Pt-Cu-Sn compound Pt4CuSn in C2/m, (100) facet, thickness t = 4.4 Å by DFT-PBEsol -> work function φ 5.14 eV
iridium boride (Ir2B3) in P63/mmc, (10-10) facet, thickness t = 10.7 Å by DFT (r2SCAN) -> work function φ 5.23 eV
HfZrS2Se2, Bi substituting for Zr in a sheet, 25% Bi-doped by DFT-PBEsol -> work function φ 6.16 eV
Ga-III in I4/mmm, (110) surface, 14.0 Å film by r2SCAN+rVV10 -> work function φ 4.43 eV; vs experimental value: Ga (Cmce): work function = 4.32 eV (polycrystal, photoelectric effect)
In-Ga-Sn compound InGa2Sn in P4/nmm, (100) facet, thickness t = 4.9 Å by DFT (r2SCAN) -> work function φ 4.38 eV
tantalum telluride (TaTe2) in P-6m2, nanosheet, N = 4 layers by DFT (LDA) (remark: doubtful: the cells may differ in a second way, such as a distortion that only some of them made, so their differences needn't come from the stated change) -> work function φ 5.29 eV
yttrium scandium zirconium nitride (Y2ScZr3N6) in C2/m, (010) facet, thickness t = 9.8 Å by r2SCAN+SOC -> work function φ 2.71 eV
WNi8 in I4/mmm, (001) surface, 3.5 Å film by DFT-PBEsol -> work function φ 5.07 eV